First-principles data

formula  space group  system  functional  result  experimental value
tetragonal AgCuZnGaSe4  I-4  -  r²SCAN+rVV10  G 18 GPa; elastic modulus (E) 50 GPa  -
trigonal potassium indium tungstate  P-3m1  -  DFT-r2SCAN  D_calc 5.05 g/cm³; formation energy ΔEcp relative to the most competing phases 34 meV per atom; cohesive energy 5.74 eV atom⁻¹  -
monoclinic BePd2S3  C2/m  -  DFT-HSE06  calculated minimum direct energy gap 1.72 eV  -
CsCl-type LiAg  Pm-3m  spin-orbit: if heavy  DFT-r2SCAN  line resistivity at 8 nm linewidth and 300 K (square cross-section, r2SCAN with any spin-orbit coupling correction) 16.5 μΩ·cm  -
theta-alumina  -  temperature: 300, grain: 1  Boltzmann equation in the hybrid HSE06  orientationally averaged κph at room temperature from the BTE with HSE06 force constants 36.59 W/mK; HSE06 Boltzmann-transport lattice thermal conductivity κl along the poorest-conducting direction at room temperature 27.30 W/mK; ratio of κL along the most conductive direction to that along the least conductive at room temperature (Boltzmann transport, HSE06) 1.75; average phonon broadening relative to mode frequency at room temperature from the BTE with the HSE06 hybrid functional 0.74 %; κC/(κP + κC) at room temperature (phonon BTE, HSE06) 1.23 %; direction-averaged κL for 1 nm grains at room temperature from the HSE06 phonon BTE 2.59 W/mK  Al2O3 (sapphire, R-3c): thermal conductivity = 0.4 W/(cm K) (300 K)
rhombohedral scandium monotelluride  R-3m  -  r²SCAN+rVV10  magnetization M 0.00 Bohr magnetons per atom  -
orthorhombic MoGe  Pnma  -  DFT-r2SCAN  D_calc 8.69 g/cm³; formation energy ΔEcp relative to the most competing phases 123 meV per atom; cohesive energy 4.78 eV atom⁻¹; electronic density of states at the Fermi level N(EF) 0.23 per eV per atom  -
monoclinic TiTaS4  P2/m  -  r²SCAN+rVV10  D_calc 5.10 g/cm³; formation energy ΔEcp relative to the most competing phases 0 meV per atom; cohesive energy 5.63 eV atom⁻¹; electronic density of states at the Fermi level N(EF) 0.37 per eV per atom  -